Within r²SCAN, an O atom (bonded to 2 In and 1 Ga; 3.90 Å from the defect) at an O vacancy (charge +2; the missing O was bonded to 2 In and 2 Zn; nearest metals In at 2.4 Å, Zn at 2.4 Å, In at 2.4 Å, Zn at 2.5 Å and Zn at 3.2 Å) in a-InGaZnO4 model prepared by cooling at 270 K/ps (remark: such values missed their lab check; a learned potential made the glass) is found to have a ¹⁷O quadrupolar coupling constant C_Q of 5.53 MHz and a quadrupolar asymmetry of 0.40.
the aqueous cleavage of the Si-P bond of SiH2(OH)-PH2 (a cluster model of phosphorus-doped silicon) by F⁻ (1 M etchant, 3 more waters treated explicitly, associative channel) was studied in ωB97M-V/C-PCM//B3LYP-D4 (remark: this method missed its lab check), where its Gibbs energy ΔG of the post-reactive complex relative to the reactants at infinite separation (25 °C) equals -46.3 kJ/mol.
Within TASK on r2SCAN geometries, Si3Ge (P-4m2) with B on 3.12% of the Ge sites (3.8×10²⁰ cm⁻³) (ordered alloy, periodic array of neutral dopants, at the undoped r2SCAN lattice, no spin-orbit coupling) (remark: not checked against measurements) is found to have a Fermi velocity relative to that of the undoped band, corrected for supercell zone folding of 0.99, a retained spectral weight (unfolded band, Fermi surface) of 99 %, a B-derived fraction of the band at the Fermi level EF of 1.1 % and a percentage contribution of the replaced atom to the undoped band at the Fermi level of 1.1 %.
Within r2SCAN+rVV10, C2H6 adsorbed on the β-Si3N4(0001) surface bearing 6.0 F and 6.0 NH groups per nm² (intact molecule, surface coverage 0.67 nm^-2) is found to have a surface distortion energy of 0.00 eV, an adsorbate distortion energy of 0.00 eV, an adsorbate-slab interaction energy, excluding deformation energies of -0.28 eV and a ΔEc,nl on adsorption (nonlocal dispersion term) of -0.18 eV.
wurtzite GaN with B on 2.08% of the cation sites (stress-free, one quasi-random Ga47BN48 cell, lowest unconstrained path found for polarization reversal in 48 formula units) was studied in HSE06 on r2SCAN+rVV10 geometries (remark: not checked against measurements), where its switching barrier Eb equals 110.1 meV per formula unit.
An Al atom (bonded to 4 O at 1.74 to 1.79 Å; 3.5 Å from the defect's centre; 3.7 Å into the amorphous Al2O3 from the interface) at an O vacancy (charge +2; 5.4 Å into the amorphous Al2O3 from the interface) in a stack of amorphous Al2O3 on β-Ga2O3(-201) was studied in HSE06 (remark: one small model of the interface; the glass has partly ordered; includes a wider rearrangement of the stack; atoms move off their sites), where its ground-state IAO charge of Al equals 1.34 e.
Within rev-vdW-DF2, CH2C(C)C(C)CH* → CH2CC* + CHCC* on Ru(10-11) (remark: this method missed its lab check) is found to have a reaction barrier measured from the adsorbed reactant of 0.86 eV.
the reaction Ni(CH2CHCH2)* → Ni* + CH2CHCH2* on Ni-terminated δ-Ni2Si(100) (axes b < a < c) was studied in harmonic transition-state theory on rev-vdW-DF2 (remark: this method missed its lab check on barriers; the saddle has no imaginary mode on a rigid slab), where its base-10 logarithm of the forward reaction rate constant in s⁻¹ at 200 °C equals 10.0, its base-10 logarithm of the forward reaction rate constant in s⁻¹ at 300 °C equals 10.5, its base-10 logarithm of the forward reaction rate constant in s⁻¹ at 400 °C equals 10.9 and its log10 of the reverse reaction rate per site in s⁻¹ at unit coverages and 300 °C equals 10.6.
H2 adsorbed on a full inhibitor layer of acetylacetone (enol) (bound by Hacac + OH* → C5H7O2* + H2O; 2.8 per nm²) on w-CoO(0001) with a bridging OH density of 5.7 × 10¹⁴ cm⁻² (Co native oxide model) (cell footprint 1.40 nm², gas pressure set to 10 Pa) was studied in transition-state theory on r2SCAN+rVV10 (remark: this method missed its lab check on layers' densities and losses), where its log10(θ) at adsorption-desorption equilibrium for the intact molecule, 250 °C, reactions ignored equals -8.1.
Within PBE0-D3(BJ), the gas-phase reaction B(OEt)3 + NH3 → B(NH2)(OEt)2 + EtOH (remark: not checked against measurements; the barrier from the reactants' complex may be much higher) is found to have a single-step enthalpy of the transition state relative to separated reactants at 298 K of 92.4 kJ/mol and an Eyring activation entropy of one step at 298 K and 1 bar, with separated reactants as reference of -153 J/(mol K).
The etch step (*Ge)2(*SiF)GeF + HF(g) → (*Ge)(*SiF)GeF2 + *GeH (HF breaking the Ge-Ge back bond) on Si0.5Ge0.5(100)-2×1 capped with one F per dimer atom (simulation cell with a 1.22 nm² cross-section parallel to the surface) was studied in r2SCAN+rVV10 (remark: this method missed its lab check on barriers; one random arrangement of the alloy), where its reaction barrier with respect to the adsorbed reactant equals 1.69 eV, its ETS relative to the separated reactants equals 1.11 eV and its activation energy of the reverse reaction equals 1.09 eV.
Within r2SCAN+rVV10, a neutral Si atom on Ga's site in H-passivated GaN(0001) (fractional H surface coverage 0.75, slab supercell with 1.05 nm² surface area per side) (remark: the polar slab has an unscreened field; the reference has a trapped carrier, so it depends on that one's depth) is found to have a Bader charge of the Si atom (in the top atomic layer (a covered site)) of 3.06 e, a Bader charge of the Si atom (in the top atomic layer (a threefold site)) of 2.36 e, a Bader charge of the Si atom (in the third atomic layer) of 3.14 e and a Bader charge of the Si atom (in the fifth atomic layer) of 3.14 e.
Within r²SCAN, S substituting for Si at the Σ3 (112)[1-10] symmetric tilt grain boundary in fluorite CoSi2 (substituting for Si 3.2 Å from the boundary plane, one solute atom per 1.04 nm²) (remark: not checked against measurements) is found to have an E_seg vs. substitutional solute in bulk CoSi2 (E_seg < 0: segregation favored) of 0.01 eV.
Within r2SCAN ΔSCF, amorphous In-Ga-Zn-O (In:Ga:Zn = 2:3:1) (quenched sample no. 2, free of defects) (remark: such values missed their lab check; a learned potential made the glass) is found to have an avg. O 1s − In 3d BE separation shift (sample minus In2O3 crystal) of 0.04 eV, a shift in mean XPS binding energy difference (O 1s − Ga 2p), referenced to crystalline β-phase Ga2O3 of -0.19 eV and an avg. O 1s − Zn 2p BE separation shift (sample minus ZnO crystal) of -0.47 eV.
Within CCSD(T)//ωB97X-D3(BJ), the gas-phase ion-pair process e⁻ + SiH(NH2)3 → SiH(NH2)2⁺ + NH2⁻ + e⁻ (remark: not checked against measurements) is found to have a thermochemical threshold at 0 K of 9.87 eV.
Within RPBE, a 5-atom Mo cluster on TiN(111) terminated by a complete F layer at the positions of the next N layer (lowest-energy geometry found, no chemical reaction with the support) (remark: the same calculation in r2SCAN+rVV10 missed its lab check; rests on an intact structure that is metastable against reacting with the surface; an idealized termination) is found to have a binding energy per atom relative to isolated adatoms (positive = bound) of 2.73 eV, an energy per metal atom referenced to the bulk phase of the metal of 2.91 eV, an Eb = (E_slab + n E_atom − E_cluster/slab)/n of 2.74 eV and an energy to split into supported clusters of 3 and 2 atoms of 4.01 eV.
a free-standing (110) slab of polar orthorhombic (Pca21) ZrO2 with 8 cation layers (polar c axis, 1×2 supercell, clean surfaces) was studied in r2SCAN+rVV10 (remark: not checked against measurements; the k-mesh can miss a band edge), where its Eea relative to the bulk conduction-band edge (mean of both sides) equals 1.72 eV.
manganese atom replacing molybdenum next to a missing tellurium atom in a free-standing 2H-MoTe2 monolayer was studied in r2SCAN+rVV10 (remark: such values missed their lab check), where its charge-state transition level (+1/0) referenced to the VBM equals 0.11 eV, its charge-state transition level (+1/0) under the CBM equals 1.06 eV, its vacuum-referenced (+1/0) charge transition level equals -4.97 eV, its charge-state transition level (0/−1) referenced to the VBM equals 0.59 eV, its charge-state transition level (0/−1) under the CBM equals 0.59 eV and its vacuum-referenced (0/-1) charge transition level equals -4.49 eV.
the transition state of the gas-phase reaction Mo(N(CH3)2)4 + SiH3NHSiH3 → Mo(N(SiH3)2)(N(CH3)2)3 + HN(CH3)2 (singlet path; second reactant: a molecular model of an imide bridge; surface modeled: silicon nitride) was studied in ωB97X-D3(BJ), where its magnitude of the imaginary vibrational frequency equals 1091 cm⁻¹ and its total Hirshfeld charge of the reactant 1 fragment equals 0.26 e.
HCl/a-SiO2 with 4.1 surface Si-CH3 groups per nm² (intact molecule, surface coverage 0.69 nm^-2) was studied in ωB97M-V//r2SCAN+rVV10 (remark: not checked against measurements; one small patch, and a learned potential made the glass), where its ΔE_ads (negative means binding) equals -0.36 eV.
Within PBE0-D3(BJ)//ωB97X-D3(BJ), the gas-phase dissociative electron attachment e⁻ + HfCl4(SMe2) → HfCl3(SMe2) + Cl⁻ (remark: not checked against measurements) is found to have a thermochemical threshold at 0 K of 1.54 eV.
P42/nmc-phase HfO2 whose cation sites are 6.25% Sc and whose anion sites are 3.12% F (fully relaxed, single Hf30Sc2O62F2 SQS) was studied in r2SCAN+rVV10 (remark: this method missed its lab check), where its energy difference from the polar Pca2_1 phase, E − E(Pca2_1) equals 78.8 meV per formula unit.
Within HSE06, wurtzite GaN with B on 20.8% of the cation sites (stress-free, one quasi-random Ga38B10N48 cell) (remark: not checked against measurements) is found to have a unit-cell edge length a of 3.044 Å and a unit-cell edge c of 5.029 Å.
the Br_Co defect at a site 1.9 Å under the (0001) surface of ferromagnetically ordered Co was studied in RPBE on rescaled rev-vdW-DF2 geometries (remark: the same calculation in rev-vdW-DF2 missed its lab check on pure metals), where its substitution energy with Br referenced to HBr(g) − ½ H2(g) and Co to ferromagnetic bulk Co equals 3.90 eV and its energy of the impurity at this site relative to the same kind of site 4.0 Å deep (negative means more stable here) equals 0.25 eV.